Simulation summary

PBEsol predicts that the TiNbMoCo (100) surface [Imm2, orthorhombic] (film thickness 8.0 Å) (remark: doubtful: the cells may differ in a second way, such as a distortion that only some of them made, so their differences needn't come from the stated change) has a net magnetic moment of 0.08 μB per atom.
PBEsol gives the CoPd2 (001) surface [I4/mmm, tetragonal] (film thickness 5.5 Å) a net magnetic moment of 0.94 μB per atom.
r²SCAN predicts that the CoNiCu2 (11-20) surface [R-3m, rhombohedral] (film thickness 6.2 Å) has a net magnetic moment of 0.60 μB per atom.
LDA predicts that the UPb2 (100) surface [Cmmm, orthorhombic] (film thickness 9.0 Å) has a net magnetic moment of 0.24 μB per atom.
r²SCAN gives CsFe2Sb2 [I4/mmm] (remark: doubtful: the cells may differ in a second way, such as a distortion that only some of them made, so their differences needn't come from the stated change) a net magnetic moment of 0.99 μB per atom.
LDA (VWN) gives the (111) surface of Rb2ReCl6 [Fm-3m] (23.0 Å film) (remark: not the ground state) a net magnetic moment of 0.33 μB per atom.
optB86b-vdW+U predicts that a sheet of CaMnCl4 [P2/m, monoclinic] (1 layer thick) has a net magnetic moment of 0.83 μB per atom.
vdW-DF-cx+SOC gives the CoPt3 (111) surface [Pm-3m, cubic] (film thickness 11.1 Å) a net magnetic moment of 0.69 μB per atom.
HISS predicts that the (001) surface of TlNiO3 [Pnma] (10.4 Å film) has a net magnetic moment of 0.20 μB per atom.
AM05+U predicts that Mg2CuF8 [C2/m] has a net magnetic moment of 0.09 μB per atom.
r²SCAN+D3(BJ)-ATM gives the V2TiO5 (001) surface [Cmcm, orthorhombic] (film thickness 14.6 Å) a net magnetic moment of 0.50 μB per atom.
LDA predicts that the (100) surface of Fe2PtNi [I4/mmm] (7.3 Å film) has a net magnetic moment of 1.68 μB per atom.